Y(NH3)5(BH4)3 (P63); r2SCAN+rVV10; valence-band separation Ev1 − Ev2 0.00 eV
CsRb2KI4 (P2/m); r2SCAN+rVV10; valence-band separation Ev1 − Ev2 0.00 eV
trigonal Fr3RbNa2Bi2 (P3m1, #156); r2SCAN+rVV10; valence-band separation Ev1 − Ev2 0.00 eV
monoclinic BaPb2O2Te (P21/m, #11); r2SCAN+rVV10; valence-band separation Ev1 − Ev2 0.00 eV
orthorhombic NaSc(CN2)2 (Pbcn, #60); r2SCAN meta-GGA; valence-band separation Ev1 − Ev2 0.00 eV
monoclinic SrSb2S4 (P21/c, #14); r2SCAN+rVV10; valence-band separation Ev1 − Ev2 0.00 eV
orthorhombic BaY2GeN4 (Cmcm, #63); r2SCAN meta-GGA; valence-band separation Ev1 − Ev2 0.00 eV
tetragonal CoAsO4 (I41md, #109); r2SCAN+U; valence-band separation Ev1 − Ev2 0.00 eV
orthorhombic Rb3TlTe2 (Ibam, #72); r2SCAN+rVV10; valence-band separation Ev1 − Ev2 0.30 eV
monoclinic K2TeI4Cl2 (C2/m, #12); r2SCAN+rVV10; valence-band separation Ev1 − Ev2 0.39 eV
C8H7N3 (P21/c); r2SCAN+rVV10; valence-band separation Ev1 − Ev2 0.00 eV
Ba2PmPaS6 (P21/c); r2SCAN+rVV10; valence-band separation Ev1 − Ev2 0.00 eV
orthorhombic Ac3SbN2 (Cmcm, #63); r2SCAN+rVV10; valence-band separation Ev1 − Ev2 0.11 eV
rhombohedral SmOF (R-3m, #166); r2SCAN meta-GGA; valence-band separation Ev1 − Ev2 0.47 eV
monoclinic CdHfGeO5 (C2/c, #15); r2SCAN meta-GGA; valence-band separation Ev1 − Ev2 0.00 eV
monoclinic Cs3Pm2TbSe6 (C2/m, #12); r2SCAN+rVV10; valence-band separation Ev1 − Ev2 0.00 eV
SrCu2GeS4 (P3221); r2SCAN meta-GGA; valence-band separation Ev1 − Ev2 0.00 eV
monoclinic Ba2LaAg5S6 (C2/m, #12); r2SCAN meta-GGA; valence-band separation Ev1 − Ev2 0.23 eV
orthorhombic LaAuTe2 (Pbcm, #57); r2SCAN+rVV10; valence-band separation Ev1 − Ev2 0.00 eV
trigonal Li4P2S6 (P-3m1, #164); r2SCAN meta-GGA; valence-band separation Ev1 − Ev2 0.01 eV
DyHoO2Te (P21/m); r2SCAN meta-GGA; valence-band separation Ev1 − Ev2 0.24 eV
cubic ZnRh2Te4 (Fd-3m, #227); r2SCAN+rVV10; valence-band separation Ev1 − Ev2 0.00 eV
monoclinic In(SO4)(OH) (C2/c, #15); r2SCAN meta-GGA; valence-band separation Ev1 − Ev2 0.09 eV
triclinic C11H10O4 (P-1, #2); r2SCAN+rVV10; valence-band separation Ev1 − Ev2 0.23 eV
monoclinic BaPb5S6 (C2/m, #12); r2SCAN+rVV10; valence-band separation Ev1 − Ev2 0.33 eV
BaAu2SnS4 (C2221); r2SCAN+rVV10; valence-band separation Ev1 − Ev2 0.71 eV
PrHoS3 (Cmcm); r2SCAN meta-GGA; valence-band separation Ev1 − Ev2 0.26 eV
triclinic Na7In3Se8 (P-1, #2); r2SCAN+rVV10; valence-band separation Ev1 − Ev2 0.04 eV
trigonal TlAgTeCl6 (P312, #149); r2SCAN+rVV10; valence-band separation Ev1 − Ev2 0.15 eV
monoclinic Na2Li2P2S6 (C2/m, #12); r2SCAN meta-GGA; valence-band separation Ev1 − Ev2 0.25 eV
monoclinic HoSbO4 (P21/c, #14); r2SCAN meta-GGA; valence-band separation Ev1 − Ev2 0.00 eV
monoclinic LiInSi2O6 (C2/c, #15); r2SCAN meta-GGA; valence-band separation Ev1 − Ev2 0.02 eV